Calculated properties

At the r2SCAN level, NiY₃B₇ in Cmcm, No. 63 shows a resistivity–mean free path product along the worst axis of 43.6 ×10⁻¹⁶ Ω m².
At the r²SCAN+rVV10 level, CdSr₂O₂I₂ in P2₁/c, No. 14 shows a modulus of the iodine nuclear quadrupole coupling e²Qq/h of 156 MHz and a highest nuclear quadrupole resonance frequency of iodine of 42.7 MHz.
According to r2SCAN, RhRuNiNb in Pmmm, No. 47 has a Nb–Ru nearest-neighbor distance of 2.65 Å and a Ni–Rh nearest-neighbor distance of 2.65 Å.
According to r2SCAN, CoLi₈N₃ in C2/m, No. 12 has an electron effective mass for density of states calculations of 0.55 m_e, a conduction band effective density of states Nc at 300 K of 1e+19 cm^-3, a CB1–CB2 separation within the CBM spin channel of 0.44 eV, a valence-band hole effective mass of 2.2 m_e, a hole DOS mass mdh of 5.6 m_e and an effective density of states for holes at T = 300 K of 3.3e+20 cm^-3.
At the r2SCAN level, Co3Se8 in R-3 shows a Co 3d projected DOS at the Fermi level (states/eV per Co atom) of 0.26 and a Se 4p projected DOS at the Fermi level (states/eV per Se atom) of 0.078.
At the r2SCAN level, ZnIrRuTa in F4̄3m, No. 216 shows a density of states at the Fermi level with spin-orbit coupling of 0.07 per eV per atom and a cohesion energy calculated with SO coupling of 5.96 eV atom⁻¹.
At the r2SCAN level, CaSi2 in P63mc shows a main component Vzz of the EFG tensor at Ca of -0.03 ×10²¹ V/m².
At the r2SCAN level, Zn₅CuSc₂ in Cmcm, No. 63 shows a volume-normalised absorption cross-section of a small spherical particle in water over 400–700 nm of 24 μm²/μm³ and a volume-normalised absorption cross-section of a small spherical particle in water over 700–1350 nm of 3.8 μm²/μm³.
According to r2SCAN, Ag2Au4Zn3 in C2/m has a smallest zinc–zinc separation d_min of 2.66 Å, an Au–Zn nearest-neighbor distance of 2.68 Å and an Ag–Zn nearest-neighbor distance of 2.78 Å.
At the r²SCAN+rVV10 level, C₉H₁₄O₂ in P2₁, No. 4 shows an E_above_hull of 128 meV/atom, an energy of cohesion of 4.57 eV atom⁻¹ and a theoretical density of 1.29 g cm⁻³.
According to r2SCAN, Rh₇Ba₃B₂ in R3̄m, No. 166 has a Ba 5p electron count per atom (filled states) of 5.9, an EF-referenced center of mass of the occupied Ba 5p partial DOS of -12.98 eV, a Rh 4d electron count per atom (filled states) of 8.4, an EF-referenced center of mass of the occupied Rh 4d partial DOS of -2.01 eV, a B 2p electron count per atom (filled states) of 2.3 and an EF-referenced center of mass of the occupied B 2p partial DOS of -3.96 eV.
At the HSE06 level, C₅H₃Ag₂N₂O₅V in P1̄, No. 2 shows a calculated bandgap of 2.9 eV.
At the r²SCAN+rVV10 level, SnPuInBr₆ in P3̄1c, No. 163 shows a formation energy per atom of -1.3 eV atom⁻¹.
According to r²SCAN+rVV10, Eu₂I₃Br in P3m1, No. 156 has a ratio of bulk to shear moduli (K/G) of 1.95, a longitudinal sound velocity of 2.13 km/s, a S-wave velocity VS of 1.18 km/s, a Debye-averaged speed of sound of 1.31 km/s, a Debye temperature of 113 K and a minimum phonon thermal conductivity of 0.21 W m-1 K-1.
According to r2SCAN, TaEuNa₅P₄ in Cc, No. 9 has a width of the fully spin-polarized energy window below the VBM of 1.19 eV and a conduction band edge splitting ΔEc between spin channels of 0.26 eV.
At the r2SCAN level, WK₂O₄ in C2/m, No. 12 shows an elastic constant C11 of 63.0 GPa, an elastic constant C12 of 20.4 GPa, an elastic constant C13 of 21.4 GPa, an elastic constant C22 of 51.2 GPa, an elastic constant C23 of 14.4 GPa and an elastic constant C33 of 76.4 GPa.